Simulation summary

With r2SCAN, we obtain for Ba<sub>2</sub>ScO<sub>4</sub> (space group I4/mmm) an elastic shear modulus of 45 GPa and an elastic modulus of 117 GPa.
Calculations on monazite-type bismuth(III) phosphate (space group P2<sub>1</sub>/c) with r2SCAN yield a lattice contribution to the thermal conductivity along a at 300 K (Boltzmann transport, r2SCAN functional) of 1.68 W m⁻¹ K⁻¹, a lattice thermal conductivity along the b axis at 300 K (BTE, r2SCAN) of 1.35 W m⁻¹ K⁻¹, a phonon thermal conductivity along the c axis at 300 K from r2SCAN Boltzmann transport calculations of 1.61 W m⁻¹ K⁻¹, a phonon mean-free-path at a normalised accumulated thermal conductivity of 0.5 at 300 K (Peierls–Boltzmann equation, r²SCAN) of 2.4 nm, an isotope-pure κ<sub>ph</sub> at T = 300 K, averaged over directions (BTE, r2SCAN) of 1.45 W m⁻¹ K⁻¹ and a relative weight of four-phonon processes in the scattering of heat-conducting phonons at 300 K (r2SCAN Boltzmann transport) of 15.2 %.
With r2SCAN+U, we obtain for MnAsO<sub>4</sub>·H<sub>2</sub>O (space group C2/c) a compression modulus of 63 GPa.
Calculations on the Cu<sub>2</sub>CdGeTe<sub>2</sub>S<sub>2</sub> (010) surface (space group Pmn2<sub>1</sub>) with r2SCAN yield an ionization energy of 5.08 eV.
With Boltzmann equation in r2SCAN, we obtain for Y3ScS6 (space group R3) a fraction of the phonon thermal conductivity carried by interband tunneling at 300 K (r2SCAN BTE) of 4.00 %, a lattice thermal conductivity anisotropy ratio κ<sub>max</sub>/κ<sub>min</sub> at 300 K (BTE, r2SCAN) of 1.21, a lattice thermal conductivity along the least conductive direction at 300 K (BTE, r2SCAN) of 4.08 W m⁻¹ K⁻¹, an average phonon linewidth-to-frequency ratio at 300 K from the Boltzmann transport equation with r2SCAN of 1.70 % and a directionally averaged lattice contribution to the thermal conductivity at 300 K (DFT, r2SCAN) of 4.37 W m⁻¹ K⁻¹.
Calculations on CsNbCl<sub>6</sub> (cesium hexachloroniobate(V)) (space group C2/c) with r2SCAN+rVV10 yield an average volume per atom of 28.1 Å³/atom.
With r2SCAN, we obtain for the Ta<sub>2</sub>Fe<sub>3</sub>Ge (01-15) surface (space group R-3m) a surface formation energy of 2.61 J/m².
With r2SCAN+rVV10, we obtain for In2BiTe (space group R-3m) a min. plasma freq. over all directions of 5.85 eV, an ω<sub>p</sub> (maximum over directions) of 5.86 eV, an a-axis plasma energy ħω_p of 5.86 eV, a plasma frequency ω<sub>p</sub> along b of 5.86 eV, a Drude plasma frequency for E ∥ c of 5.85 eV and an rms electron velocity at the Fermi level of 10.45 10⁵ m/s.